DFT results

Q: What does DFT-PBEsol give for magnesium at the Σ13 (431)[1̄11] symmetric tilt boundary of body-centered cubic Mo (area per solute atom of 1.01 nm²) (remark: the same calculation in r2SCAN missed its lab check)?
A: The E_seg at the most favorable segregation site, relative to a substitutional site in bulk Mo (negative if bound) is -0.42 eV.